Simulation summary

Formula  Symmetry  Case  Functional  Result
TaCuCs2Se4  Pmmn, No. 59  -  r2SCAN+rVV10  elongation of the crystal's equilibrium form 2.49; flatness of the Wulff construction 1.26; proportion of the equilibrium particle surface occupied by the dominant facet type 63 %; Wulff-averaged surface energy 0.26 J/m²; energy of formation for a particle 5 nanometres in size -1.076 eV/atom; Wadell sphericity of the Wulff polyhedron 0.80
SiBrCl  Cmcm, No. 63  -  r2SCAN+rVV10  theoretical energy gap 1.9 eV
InZr4N3  P63/mmc  (10-11) surface  r2SCAN meta-GGA  γ_surf 1.9 J/m²
Ti3Cu2O7  P-1, No. 2  -  r2SCAN meta-GGA  incompressibility 147 GPa
OsSc2BaGe  P4/nmm, No. 129  -  r2SCAN meta-GGA  incompressibility 57 GPa
Cs2KB6O10Br  Cm  -  r2SCAN meta-GGA  stabilization energy due to electron self-trapping 1.02 eV; energy of the self-trapped electron level below the conduction band edge 3.36 eV
(101) SnPtK surface  Pnma, No. 62  -  r2SCAN meta-GGA  O adsorption energy (r2SCAN) 0.14 eV; ΔE_ads(CO) at the r²SCAN level -1.51 eV; difference in adsorption energy (O minus CO) at the r2SCAN level 1.65 eV
BiScSnO6  P42nm  -  r2SCAN+rVV10  total magnetic moment per atom 0.0 μ_B/atom
GaMnNb4Si2  I4/mcm, No. 140  -  r2SCAN meta-GGA  rigidity modulus 83 GPa; Young's modulus of elasticity 215 GPa
InTaN2  Pbca  -  HSE06 hybrid DFT  theoretical energy gap 1.3 eV
V3IrO9  P63/mmc, No. 194  -  r2SCAN+U  atomic volume 20 Å3/atom
TiGe2O6  P42/mnm, No. 136  -  an optimally tuned hybrid (PBE-based)  tuned short-range exact-exchange admixture 24.3 %; WF spread Ω for the orbital used to tune the hybrid 0.93 Å²